Computed values

At the DFT (r2SCAN) level, Pd₂CuGa [#225] shows an average volume of palladium atoms by Bader partitioning of 16.1 Å^3, an average volume of copper atoms by Bader partitioning of 11.0 Å^3 and an average volume of gallium atoms by Bader partitioning of 11.6 Å^3.

At the r2SCAN+U level, MnSe₂O₅ [#15] shows an average volume of manganese atoms by Bader partitioning of 10.2 Å^3, an average volume of selenium atoms by Bader partitioning of 15.1 Å^3 and an average volume of oxygen atoms by Bader partitioning of 14.7 Å^3.

At the DFT (r2SCAN) level, FeCu6Zn12 [R-3] shows an average volume of iron atoms by Bader partitioning of 11.4 Å^3, an average volume of copper atoms by Bader partitioning of 12.9 Å^3 and an average volume of zinc atoms by Bader partitioning of 13.5 Å^3.

According to DFT (r2SCAN), SrMgIn₂Ga₂ [#164] has an average volume of strontium atoms by Bader partitioning of 20.9 Å^3, an average volume of magnesium atoms by Bader partitioning of 8.3 Å^3, an average volume of indium atoms by Bader partitioning of 31.0 Å^3 and an average volume of gallium atoms by Bader partitioning of 27.6 Å^3.

At the r2SCAN+rVV10 level, BaLaAgS₃ [#62] shows an average volume of silver atoms by Bader partitioning of 19.1 Å^3, an average volume of barium atoms by Bader partitioning of 25.7 Å^3, an average volume of lanthanum atoms by Bader partitioning of 21.4 Å^3 and an average volume of sulfur atoms by Bader partitioning of 27.8 Å^3.

According to DFT (r2SCAN), Mg₅Zn₆Al [#71] has an average volume of magnesium atoms by Bader partitioning of 6.4 Å^3, an average volume of zinc atoms by Bader partitioning of 26.3 Å^3 and an average volume of aluminum atoms by Bader partitioning of 14.3 Å^3.

According to r2SCAN+U, Ba4LaTi5O15 [C2/m] has an average volume of barium atoms by Bader partitioning of 20.3 Å^3, an average volume of lanthanum atoms by Bader partitioning of 17.9 Å^3, an average volume of titanium atoms by Bader partitioning of 7.0 Å^3 and an average volume of oxygen atoms by Bader partitioning of 12.2 Å^3.

At the DFT (r2SCAN) level, Nb₆CrRu₅ [#65] shows an average volume of niobium atoms by Bader partitioning of 13.6 Å^3, an average volume of chromium atoms by Bader partitioning of 13.0 Å^3 and an average volume of ruthenium atoms by Bader partitioning of 18.4 Å^3.

At the DFT (r2SCAN) level, Hf5Fe6Al [Immm] shows an average volume of hafnium atoms by Bader partitioning of 13.2 Å^3, an average volume of iron atoms by Bader partitioning of 16.7 Å^3 and an average volume of aluminum atoms by Bader partitioning of 9.0 Å^3.

According to r2SCAN+rVV10, CsTmMgS₃ [#63] has an average volume of cesium atoms by Bader partitioning of 37.4 Å^3, an average volume of thulium atoms by Bader partitioning of 14.5 Å^3, an average volume of magnesium atoms by Bader partitioning of 5.8 Å^3 and an average volume of sulfur atoms by Bader partitioning of 35.2 Å^3.

At the DFT (r2SCAN) level, Ca₅In [#123] shows an average volume of calcium atoms by Bader partitioning of 34.7 Å^3 and an average volume of indium atoms by Bader partitioning of 55.0 Å^3.

At the DFT (r2SCAN) level, Ag3SbS3 [P21/c] shows an average volume of silver atoms by Bader partitioning of 19.8 Å^3, an average volume of antimony atoms by Bader partitioning of 24.1 Å^3 and an average volume of sulfur atoms by Bader partitioning of 24.0 Å^3.